[rev-vdW-DF2] interfacial H in the Mo(110)/two-layer graphene coincidence supercell, one solute atom per 1.12 nm², matched at 16:22 surface cells, rotated by 6.2°, graphene strained by -0.1% and -2.6% (remark: not checked against measurements; an idealized interface, with no sites tried inside the graphene): solute binding energy at the most stable site relative to an interstitial site in bulk Mo, negative if bound = -1.00 eV